Computed values

[DFT-PBEsol] α-cristobalite SiO2(101) with 4.9 single silanols per nm², band of the O-H stretch of hydrogen-bonded OH bonded to Si (one mode per cell) at the reacting site after the step O-SiMe3* + MoO2Cl2 → O-MoO2Cl* + SiMe3Cl (earlier: SiMe3(NMe2) binds at O-H and loses NMe2 as HNMe2), 1.6 nm² cell (remark: the product may have lower forms): mean length of the bonds involved in the stretch = 0.992 Å
[rev-vdW-DF2] dimerized Si(100) slab (2×1 reconstruction, one terminal H per dimer atom), band of the C-C stretch of CH3 bonded to C (the highest in wavenumber of 3 such; 3 modes per cell) at the reacting site after the step Si-H* + Hf(NEt2)4 → Si-Hf(NEt2)3* + HNEt2, 1.2 nm² surface cell (remark: the product may have lower forms): mean length of the bonds involved in the stretch = 1.527 Å
[rev-vdW-DF2] OH-terminated amorphous InGaZnO4 (6.9 OH nm⁻²), band of the Ga-O stretch of OH bonded to Ga and Ti (one mode per cell) at the reacting site after the step O-H* + TiCl4 → O-TiCl3* + HCl, 1.2 nm² surface cell (remark: one small patch, and a learned potential made the glass; the product may have lower forms): mean length of the bonds involved in the stretch = 1.961 Å
[DFT-PBEsol] β-Si3N4(0001) with 6.0 NH2/nm² and 6.0 NH/nm², band of the antisymmetric N-C stretch of CH3 bonded to N (2 modes per cell) at the reacting site after the step N-H* + SiMe2(NMe2)2 → N-SiMe(NMe2)2* + CH4, 1.5 nm² surface cell (remark: the product may have lower forms): mean length of the bonds involved in the stretch = 1.444 Å
[rev-vdW-DF2] HfO2(-111) (monoclinic, hydroxylated, terminal OH 2.3/nm², bridging OH 2.3/nm²), band of the Hf-O stretch of O bonded to Hf and Si (the higher in wavenumber of 2 such; one mode per cell) at the reacting site after the step O-H* + SiH3(NSi2H6) → O-SiH3* + disilazane, 1.3 nm² surface cell (remark: the product may have lower forms): mean length of the bonds involved in the stretch = 2.041 Å